DFT results

reaction Ti(N(CH3)2)4* → Ti(CH3NCH2)(N(CH3)2)3* + H* on Si-terminated C54-TiSi2(111) precovered with 3.9 N(CH3)2 per nm², slab area 1.82 × 10⁻¹⁴ cm² per cell by RPBE//rev-vdW-DF2 (remark: the search may have missed a lower arrangement of the layer; it binds differently on the clean surface) -> energy of the transition state less that on the clean surface, both relative to the gas 0.42 eV
tetragonal SrTiO3 (I4/mcm), La on Sr's site next to a vacancy of O, charge +3, on the O site with 2 Ti at 1.96 Å and 4 Sr at 2.67 to 2.85 Å, atom: O with 2 Ti at 1.93 to 2.05 Å, 1 La at 2.63 Å and 3 Sr at 2.64 to 3.02 Å, 2.6 Å from the defect by PBEsol ΔSCF on r²SCAN geometries (remark: such values missed their lab check) -> core-level O 1s binding-energy shift (relative to the same site in the perfect crystal) 0.11 eV, core-level O 1s binding-energy shift (relative to the mean over O's sites in the perfect crystal) 0.11 eV
Al(iPr-amd)(CH3)2* → Al(CH3)2* + iPr-amd* on the Al-terminated Ni2Al3(10-11) surface, iPr-amd: N,N'-diisopropylacetamidinate by harmonic transition-state theory on RPBE//rev-vdW-DF2 (remark: the saddle has no imaginary mode on a rigid slab; the barrier may be far too high, as the path may not begin at the reactant's lowest pose; the saddle is mainly another motion than the bond's breaking) -> log10 of the backward rate constant in s⁻¹ (300 °C, per site at unit coverages) 0.1, log10 of the reaction probability per collision from the gas (300 °C) -15.9
cubic Y2O3 (Ia-3), Sn on Y's site, on the Y site with 6 O neighbours at a mean 2.28 Å, net spin 0 μB at charge -1 and 1 μB at charge -2 by HISS (remark: one charge is never the lowest (negative U); from an extrapolated curve; such values missed their lab check) -> relaxation energy (charge -2, from the geometry of charge -1) 1.40 eV, Huang Rhys factor (charge -2, from the geometry of charge -1) 66
amorphous 2:3:1 indium-gallium-zinc oxide, O atom (bonded to 1 In, 2 Ga and 1 Zn at 1.91 to 2.42 Å), melt-quench model no. 4, without defects by LAK on r²SCAN geometries (remark: such values missed their lab check; a learned potential made the glass) -> quadrupole coupling C_Q of ¹⁷O 2.62 MHz
SiO2 on Si3N4, added As atom (bonded to 1 N at 1.79 Å and 1 O at 1.83 Å with an angle of 101°; 0.1 Å into the amorphous Si3N4 from the interface) at a Si dangling bond (backed by two N and one O) with As in place of the Si (charge -1; spin moment 1 μB; 0.1 Å into the amorphous Si3N4 from the interface) in a stack by HSE06 (remark: one small model of the interface) -> intrinsic-atomic-orbital (IAO) charge of As (ground state) 0.74 e
w-aluminum nitride, vanadium atom occupying an Al lattice site, ground-state structure at each charge state q by DD-r²SCAN (remark: not checked against measurements) -> lowest principal value of the elastic dipole (positive if it expands the crystal) (charge +2, Fermi level at the valence band top) -4.6 eV, middle principal value of the elastic dipole (positive if it expands the crystal) (charge +2, Fermi level at the valence band top) -4.6 eV, highest principal value of the elastic dipole (positive if it expands the crystal) (charge +2, Fermi level at the valence band top) 11.6 eV
YAl3N4 (Cm), Pt atom occupying an Al lattice site (Pt_Al), ordered alloy, Wyckoff position 2a, neighbors: 4 N, mean distance 1.95 Å, optimal growth conditions for incorporation on this site, element-referenced chemical potentials Pt: -0.45 eV, Al: -2.23 eV by r²SCAN with HSE06 band edges (remark: the host itself is unstable; the chemical potentials are unsure; not checked against measurements) -> formation energy with Fermi level in mid gap 4.26 eV
α-alumina (R-3c), F atom occupying an O lattice site adjacent to a Hf atom occupying an Al lattice site (F_O–Hf_Al), charge +1, spin 1/2, about C1 symmetry, nucleus: Al with 5 O at 1.77 to 2.03 Å, 2.8 Å from the atom with the most spin by DD-PBE0 on HSE06 geometries (remark: the isotropic part lacks core polarization) -> isotropic ²⁷Al hyperfine coupling a 139 MHz, axial ²⁷Al hyperfine coupling b (A∥ = a + 2b) 13.3 MHz
amorphous In-Zn oxide (In:Zn = 2:1), In atom (neighbours O at 2.09, 2.11, 2.11, 2.16 and 2.36 Å; H at 1.98 Å; nearest metal Zn at 3.31 Å; 1.95 Å from the defect) at an O vacancy holding one H (charge +1; as H on metal; the missing O was bonded to 3 In and 1 Zn; nearest metals In at 1.9 Å, In at 2.3 Å, In at 2.3 Å, Zn at 2.7 Å and In at 3.3 Å) by r²SCAN (remark: such values missed their lab check, which had only other elements; a learned potential made the glass; the sign means little, as η is near 1) -> quadrupole coupling C_Q of ¹¹⁵In 133 MHz, field-gradient asymmetry η 1
oxygen-vacancy–nitrogen complex near the interface of an amorphous Hf0.5Zr0.5O2 film on amorphous SiO2, a-Hf0.5Zr0.5O2 side of interface 1, d = 1.2 Å by TASK (remark: one site in one model; the passivant doesn't stay bonded at the defect; the defect moves or rebonds away from this site; includes a wider rearrangement of the stack; an unsure charge correction; the same calculation in HSE06 missed its lab check) -> transition level above valence band of amorphous Hf0.5Zr0.5O2 (+5/+4) 0.90 eV
β-Ga2O3 (C2/m), Fe on Ga's site next to interstitial H, in its lowest form at each charge by HSE06 (remark: the supercell may bias an open shell's anisotropy; not checked against measurements) -> lowest principal value of the elastic dipole (positive if it expands the crystal) (charge +1, Fermi level at the valence band top) 4.5 eV, middle principal value of the elastic dipole (positive if it expands the crystal) (charge +1, Fermi level at the valence band top) 4.9 eV, highest principal value of the elastic dipole (positive if it expands the crystal) (charge +1, Fermi level at the valence band top) 6.1 eV
interstitial H in amorphous In2O3 (in cells of 150 atoms), charge +1, as a hydroxyl whose O is bonded to In at 2.18 Å, In at 2.36 Å, In at 2.38 Å, with the next O 1.55 Å from H by r²SCAN (remark: a learned potential made the glass; this method's wavenumbers just missed their lab check) -> harmonic O-H stretch wavenumber 2928 cm-1, O-H bond length 1.002 Å, Bader charge of H 0.61 e
monoclinic hafnium oxide (P2_1/c), Y atom occupying a Hf lattice site adjacent to H at an interstitial site (Y_Hf–H_i), M_tot = 1 μ_B at q = -1, M_tot = 0 μ_B at q = -2, metastable state at q = -1 by DD-r²SCAN (remark: one charge is never the lowest (negative U); the pair isn't bound at some charges) -> transition level above valence band (-1/-2) 3.32 eV, transition level below conduction band (-1/-2) 3.26 eV
Si(001)-2x1 with a chemisorbed H layer, those unreacted Si-H bonds that were held in place (14 per cell) around the step BH3(g) + H* → BH2* + H2(g) (at a surface Ge atom next to Si), computational cell 2.4 nm² in area by finite-field PBEsol (remark: not checked against measurements; each bond is taken as a local mode) -> summed infrared intensity of their stretches (before the step, field normal to the surface) 186 km/mol
Ru(0001), with a quarter layer of O in hcp hollows (2×2), band of the Ru-O stretch of O bonded to Ru and W (one mode per cell) at the reacting site after the step WF6 → WF5* + F*, 1.0 nm² cell by rev-vdW-DF2 (remark: the product may have lower forms) -> mean length of the stretching bonds 2.035 Å
ordered AlSb0.125As0.875 (#216), Bi-on-Al substitution, an ordered alloy, on the 16e site with 4 As neighbours at a mean 2.48 Å by r²SCAN with HSE06 band edges -> zero phonon line (electron capture at charge +1) 0.93 eV, relaxation energy (electron capture at charge +1) 0.15 eV, mean phonon energy (electron capture at charge +1) 35 meV, lower bound on the Huang Rhys factor (electron capture at charge +1) 4.3, classical barrier to nonradiative capture (electron capture at charge +1) 0.98 eV, emission width at 300 K (electron capture at charge +1) 0.22 eV
the gas-phase ion-pair formation e⁻ + Cr(CO)4(CNMe) → Cr(CO)4⁺ + CNMe⁻ (as loosely held pieces) + e⁻, CNMe: methyl isocyanide by B2GP-PLYP-D3(BJ)//ωB97X-D3(BJ) (remark: not checked against measurements; a ground state's spin is unsure) -> thermochemical threshold energy at 0 K 10.18 eV
silicon-rich hydrogenated amorphous silicon nitride (SiN:H) with 13% H (modelled as Si52N56H16), reaction Si-H + HCl → Si-Cl + H2 of one molecule with one Si-H bond, at one 1.48 Å bond picked as typical, with the attacked Si bonded to 1 H and 3 N, and the leaving H to 1 Si by r²SCAN+rVV10 (remark: not checked against measurements; the glass is a bond-switching model) -> energy of the molecule beside the bond before it reacts (relative to the free gas and the empty glass) -0.46 eV
the aqueous cleavage of the In-P bond of In(OH)2(H2O)-PH2 (a cluster model of InP) by acid hydrolysis with H3O⁺, 4 further explicit waters, etchant at 1 mol/L, hydrolysis by ωB97M-V/C-PCM//B3LYP-D4 (remark: this method missed its lab check; the change with temperature is unreliable; the metal has fewer neighbors than in many solids, so may react far more easily than its film; the metal may hold too few waters; ωB97M-V's barriers on metals are below measured ones) -> log10 of the Eyring rate per bond in s⁻¹ (80 °C, 1 mol/L of etchant) -2.0, log10 of the Eyring rate per bond in s⁻¹ (160 °C, 1 mol/L of etchant) 0.7
gas-phase ligand-exchange reaction RuHCl3 + BH3 → RuH2Cl2 + BH2Cl by r²SCAN-D4//ωB97X-D3(BJ) (remark: not checked against measurements; a ground state's spin is unsure) -> reaction enthalpy at 298 K -95.3 kJ/mol
0.5 ML O(3-fold hollow)/W(110)-(2×1), N atom (in H3N2; bonded to 2 H and N, and to W of the surface) of the adsorbed product of the step N2H4 → NHNH2* + H* (N2H4 dissociates at a bond to H), at a coverage of 0.88/nm² by r²SCAN ΔSCF on r²SCAN+rVV10 geometries (remark: its lab check passed, but had no case like this; the product may have lower forms) -> core-level N 1s binding energy (from the Fermi level, calibrated to one measured line) 400.80 eV
orthorhombic Pmc2₁ MgZnO2 with Mo at 1.3×10²¹ cm⁻³ on 6.25% of Zn sites, ordered alloy, periodic array of neutral dopants, at the undoped r2SCAN lattice, site symmetry 1, no spin-orbit coupling by TASK on r²SCAN geometries (remark: not checked against measurements; another form is close in energy, and other methods may prefer it; the conduction band edge is ill-defined) -> shift on doping of the lowest level into which the conduction band edge splits (majority spin) -1.030 eV, spectral weight of the lowest level into which the conduction band edge splits (majority spin) 20 %, shift on doping of the second-lowest level into which the conduction band edge splits (majority spin) 0.224 eV, spectral weight of the second-lowest level into which the conduction band edge splits (majority spin) 68 %
the aqueous equilibrium [CuI(H2O)3] + I⁻ ⇌ [CuI2(H2O)]⁻ + 2 H2O by ωB97M-V/SMD//B3LYP-D4 with no outer waters (remark: this method missed its lab check; the method's mean absolute error on like measurements is 9.3 log units) -> log10 of the binding constant at 25 °C 8.2, standard Gibbs energy of reaction at 25 °C -46.7 kJ/mol
As on Si's site near the interface of Si4O5N2 on Si(001), 1.6 Å into the amorphous Si4O5N2 from interface 2, at a site bonded to 1 N + 3 O by r²SCAN (remark: one site in one model; includes a wider rearrangement of the stack; not converged with the cell's size; the same calculation in HSE06 missed its lab check) -> transition level above valence band of Si (+1/0) 0.35 eV
Ti(CH3CH(CH2)O)* → Ti* + CH3CH(CH2)O* on Ti5Si3(0001) (mixed Si/Ti termination) by optB88-vdW//rev-vdW-DF2 (remark: the same calculation in rev-vdW-DF2 missed its lab check; the barrier may be too low, as DFT didn't follow the whole path) -> activation barrier from the adsorbed reactant 1.37 eV
α-cristobalite SiO2(101) surface with 4.9 single silanol groups per nm², band of the O-H stretch of weakly hydrogen-bonded OH bonded to Si (one mode per cell) at the reacting site after the step Si-O-H* + HfCl4 → Si-O-HfCl3* + HCl (earlier: SiCl4 binds at O-H and loses Cl as HCl, then H2O replaces the grafted group's Cl with OH, releasing HCl (three times)), computational cell 1.6 nm² in area by PBEsol (remark: the product may have lower forms) -> mean length of the stretching bonds 0.992 Å
near-interface Ge dangling bond backed by three Ge, GeO2 on Ge(001), 1.5 Å into the Ge from interface 2, total charge 0, reaction: Ge• + H2O → Ge-OH + H by r²SCAN (remark: one path at one site in one model; the end is hardly a minimum; not checked against measurements) -> energy of the final state relative to the neutral dangling bond alone and H2O in the gas 1.43 eV
SnS-type monolayer of Pb2SeTe (Pb and Se above, Pb and Te below), with the polar displacement turned along the zigzag axis, on the polar form's lattice by r²SCAN (remark: not checked against measurements) -> energy relative to the polar form 10.32 meV per 4-atom cell
the reaction Si3H8* → SiH3SiHSiH3* + H* on Co/Si-terminated CoSi(100) precovered with 4.3 PF3 per nm², 1.17 nm² cell by r²SCAN+rVV10//rev-vdW-DF2 (remark: the same calculation in rev-vdW-DF2 missed its lab check on clean surfaces' barriers; the slab's lower magnetic state isn't used; further bonds break past the saddle) -> activation barrier from the adsorbed reactant 1.24 eV, energy of the transition state relative to the gas-phase reactant -0.14 eV
zinc-blende aluminum phosphide (F-43m), C atom occupying an Al lattice site (C_Al), net charge +1 e by PBEsol (partly with r²SCAN force constants) + T-matrix (remark: not checked against measurements; the defect's scattering is probably a little low; a charged defect's resonance can depend on the cell's size) -> lowest resonant phonon-scattering frequency (sharp or broad, from the scattering phase shifts) 6.1 THz
the aqueous equilibrium [Ce(H2O)9]⁴⁺ + SO4²⁻ ⇌ [Ce(SO4)(H2O)7]²⁺ + 2 H2O, ligand, in any protonation state: sulfate by ωB97M-V/C-PCM//B3LYP-D4 with no outer waters (remark: the same calculation in ωB97M-V/SMD missed its lab check) -> log10 of the binding constant at 25 °C 37.5